DFT results

Ga3AlN4 (Cm), (010) facet, 6.4 Å film by r2SCAN meta-GGA → electron affinity (EA) 3.72 eV
TiMoS4 (P-6m2), Se substituting for S (next to 3 Mo), 1 in 16 by PBE+D3(BJ) → substitution energy E_sub 0.41 eV